First-principles data

Compound	System	Functional	Remark	Ni 2p3/2 XPS peak position on a Fermi-referenced binding-energy scale calibrated with one measured line [eV]	Ni 2p3/2 chemical shift referenced to the substrate's own Ni 2p3/2 line [eV]
pristine NiAl(110)	surface Ni atom (bonded to 6 Al and 4 Ni, and to C of the adsorbate; 0.1 Å below the adsorbate-free surface's top heavy atom) beside intact adsorbed COS, adsorbed at an areal density of 1.08/nm²	PBEsol ΔSCF on r2SCAN+rVV10 geometries	its lab check passed, but had no case like this; at best metastable, as a reacted form is lower	853.03	0.16